Computed values

Within DFT-r2SCAN, GaSn3 [Cmcm] is found to have a mean Bader basin volume (Ga) of 20.6 Å³ and a mean Bader basin volume (Sn) of 28.5 Å³. Within r2SCAN+U, CaMn2O2(PO4)2 [Fddd] is found to have a mean Bader basin volume (Ca) of 11.9 Å³, a mean Bader basin volume (Mn) of 6.8 Å³, a mean Bader basin volume (P) of 2.7 Å³ and a mean Bader basin volume (O) of 12.7 Å³. Within r2SCAN+rVV10, C$_{16}$H$_{14}$O$_5$ [P2$_1$] is found to have a mean Bader basin volume (C) of 10.0 Å³, a mean Bader basin volume (H) of 5.9 Å³ and a mean Bader basin volume (O) of 16.6 Å³. MgZrZn$_{10}$ [Pmmm] was studied in DFT-r2SCAN, where its mean Bader basin volume (Mg) equals 7.5 Å³, its mean Bader basin volume (Zr) equals 16.8 Å³ and its mean Bader basin volume (Zn) equals 16.3 Å³. Ge4Te3Se [R3m] was studied in r2SCAN+rVV10, where its mean Bader basin volume (Ge) equals 20.7 Å³, its mean Bader basin volume (Te) equals 33.1 Å³ and its mean Bader basin volume (Se) equals 29.1 Å³. Within DFT-r2SCAN, YCuSe$_2$ [Pnma] is found to have a mean Bader basin volume (Y) of 15.1 Å³, a mean Bader basin volume (Cu) of 14.7 Å³ and a mean Bader basin volume (Se) of 32.1 Å³. Cs$_3$Ce$_2$ScTe$_6$ [C2/m] was studied in r2SCAN+rVV10, where its mean Bader basin volume (Cs) equals 40.4 Å³, its mean Bader basin volume (Ce) equals 23.1 Å³, its mean Bader basin volume (Sc) equals 12.5 Å³ and its mean Bader basin volume (Te) equals 49.8 Å³. Within r2SCAN+U, MnIn2F5 [Pbcn] is found to have a mean Bader basin volume (Mn) of 10.3 Å³, a mean Bader basin volume (In) of 22.2 Å³ and a mean Bader basin volume (F) of 16.3 Å³. Within DFT-r2SCAN, Ti$_6$TaIr$_5$ [Immm] is found to have a mean Bader basin volume (Ti) of 9.1 Å³, a mean Bader basin volume (Ta) of 18.1 Å³ and a mean Bader basin volume (Ir) of 21.6 Å³. Cu2InSi [P21/m] was studied in DFT-r2SCAN, where its mean Bader basin volume (Cu) equals 13.6 Å³, its mean Bader basin volume (In) equals 19.8 Å³ and its mean Bader basin volume (Si) equals 15.6 Å³. Sc5SeS4 [R-3m] was studied in DFT-r2SCAN, where its mean Bader basin volume (Sc) equals 10.9 Å³, its mean Bader basin volume (Se) equals 28.3 Å³ and its mean Bader basin volume (S) equals 24.8 Å³. ZrTi$_3$Sb$_2$ [Pmc2$_1$] was studied in DFT-r2SCAN, where its mean Bader basin volume (Zr) equals 17.4 Å³, its mean Bader basin volume (Ti) equals 14.0 Å³ and its mean Bader basin volume (Sb) equals 28.7 Å³. CuZn$_4$ [Cm] was studied in DFT-r2SCAN, where its mean Bader basin volume (Cu) equals 14.1 Å³ and its mean Bader basin volume (Zn) equals 14.4 Å³. EuAg$_5$In [Pnma] was studied in DFT-r2SCAN, where its mean Bader basin volume (Eu) equals 20.9 Å³, its mean Bader basin volume (Ag) equals 20.5 Å³ and its mean Bader basin volume (In) equals 22.9 Å³. CsPdTe [C2/m] was studied in r2SCAN+rVV10, where its mean Bader basin volume (Cs) equals 39.4 Å³, its mean Bader basin volume (Pd) equals 24.2 Å³ and its mean Bader basin volume (Te) equals 42.0 Å³. KBa$_2$Ga$_2$F$_{11}$ [I4/mmm] was studied in DFT-r2SCAN, where its mean Bader basin volume (K) equals 22.7 Å³, its mean Bader basin volume (Ba) equals 22.3 Å³, its mean Bader basin volume (Ga) equals 6.4 Å³ and its mean Bader basin volume (F) equals 15.1 Å³.